Calculated properties

| crystal | system | method | remark | mean effective coordination number of La | mean bond length of La [Å] | mean Bader charge of La [e] | mean number of cations bound to F | mean bond length of F [Å] | mean Bader charge of F [e] |
|---|---|---|---|---|---|---|---|---|---|
| a free-standing (-111) film of 6 cation layers cut from monoclinic (P21/c) ZrO2 | bare, doped with 1 La for Zr and 1 F for O per 44 Å² cell, dopants in the outermost cation layer | r²SCAN+rVV10 | not checked against measurements | 5.9 | 2.395 | 2.17 | 2 | 2.190 | -0.79 |